DFT results

crystal & symmetry & system & method & result \\
\hline
PbZn & Pm$\bar{3}$m, no. 221 & (110)-oriented surface, 12.9 Å thick & DFT-r2SCAN & mean density of states in a window of roughly ±0.2 eV centred on E$_{F}$ 0.508 states/eV per atom \\
BaAl4 & I4/mmm & (100) surface, 6.9 Å film & DFT-PBE & average nearest-neighbor distance 2.879 Å; separation of the film's two opposite outermost atomic planes 4.877 Å; minimum atomic pair distance r$_{min}$ 2.691 Å \\